At the PBEsol level, tetragonal ZrHfN2 (No. 123) shows a bulk modulus B of 281 GPa.